Simulation summary

Calculations on O at a vacancy of Au near Au on Al's site in AuAl in P2_1/m (replacing one 2e Al atom whose nearest neighbor is Au at 2.59 Å, cell with β = 92°) with r2SCAN meta-GGA yield an O offset from the closest perfect-lattice Au site of 1.32 Å.